Simulation summary

Sr3Sc2Cu2O5Se2 (I4/mmm) / DFT (PBEsol) / formation energy: -2.46 eV/atom
Sr5Mg (P-6m2) / hybrid DFT (HSE06) / formation energy: 0.05 eV/atom
ordered Na0.5Li0.5CaSb0.5P0.5 (Pm) / DFT (r2SCAN) / formation energy: -0.99 eV/atom
MnRuAs4 (P2/m) / DFT (PBEsol) / formation energy: -0.33 eV/atom
Hf3C2F (P-3m1) / DFT (r2SCAN) / formation energy: -1.38 eV/atom
Rb4HCl3 (Cmmm) / PET-MAD-S 1.6+D3(BJ) (machine-learned potential) / formation energy: -1.79 eV/atom
Zr5TiN6 (P-6m2) / DFT (PBEsol) / formation energy: -1.84 eV/atom
Fr2CsHF2 (C2/m) / DFT (PBEsol) / formation energy: -1.77 eV/atom
WPt2In (P4/mmm) / DFT-LDA / formation energy: -0.27 eV/atom
MgCuPdAu (Pmmm) / DFT-LDA / formation energy: -0.48 eV/atom
VMnFeSn (F-43m) / RPA@r2SCAN / formation energy: -0.09 eV/atom
Hf2NbAlC4 (Pmmm) / optPBE-vdW / formation energy: -0.58 eV/atom